Compound, Space group, Case, Functional, Result
PtCo4Mn3, "P-4m2, #115", -, rev-vdW-DF2, DOS near EF (about ±0.2 eV) 1.921 states/eV per atom; spin polarization P close to the Fermi level 12.29 %; largest local magnetic moment (spin contribution) 3.207 Bohr magnetons
FeLuSi, "P4/nmm, #129", -, r2SCAN, DOS near EF (about ±0.2 eV) 0.675 states/eV per atom; arithmetic mean of the Voigt and Reuss shear moduli 71.84 GPa; E_VRH 179.0 GPa; elastic stiffness c11 247.1 GPa; elastic stiffness c12 70.31 GPa; elastic stiffness c13 70.37 GPa
InFe5, "P-3m1, #164", -, MS-PBEl, DOS near EF (about ±0.2 eV) 0.524 states/eV per atom; spin polarization P close to the Fermi level -21.73 %; largest local magnetic moment (spin contribution) 2.694 Bohr magnetons
Ti5RuFe4, P4/mmm, +0.8% uniaxial strain along [110], BEEF-vdW, DOS near EF (about ±0.2 eV) 0.335 states/eV per atom; energy difference ΔE with respect to the unstrained lattice 0.498 meV per atom; tension-positive uniaxial stress 1.861 GPa
BiCoTa3, "P21/m, #11", same cell size and shape as Zr3CoBi, r2SCAN, DOS near EF (about ±0.2 eV) 0.696 states/eV per atom
VNb2S4Te2, "P3m1, #156", -, r²SCAN+D3(BJ), DOS near EF (about ±0.2 eV) 0.745 states/eV per atom; spin polarization P close to the Fermi level -12.23 %; largest local magnetic moment (spin contribution) 1.227 Bohr magnetons
FePd3Co2, "Pmm2, #25", -1.5% [001] uniaxial strain, r2SCAN, DOS near EF (about ±0.2 eV) 0.787 states/eV per atom; spin polarization P close to the Fermi level -68.81 %; largest local magnetic moment (spin contribution) 3.242 Bohr magnetons
Y2Ni2Si, Immm, -, mBEEF, DOS near EF (about ±0.2 eV) 0.674 states/eV per atom
Hg2C, Fm-3m, -, MN15-L, DOS near EF (about ±0.2 eV) 0.294 states/eV per atom; mean carrier speed at the Fermi energy 5.093 10⁵ m/s
W3CAs, "Cmcm, #63", -, LDA, DOS near EF (about ±0.2 eV) 0.645 states/eV per atom
Sc3TaCo4, P4/mmm, -1% biaxial strain in the (001) plane, r2SCAN, DOS near EF (about ±0.2 eV) 0.773 states/eV per atom; energy difference ΔE with respect to the unstrained lattice 2.348 meV per atom; average of the two in-plane principal stresses (tension taken as positive) -2.106 GPa
SnZr4C2Sb, "P-6m2, #187", external pressure of 3 GPa, r2SCAN, DOS near EF (about ±0.2 eV) 0.460 states/eV per atom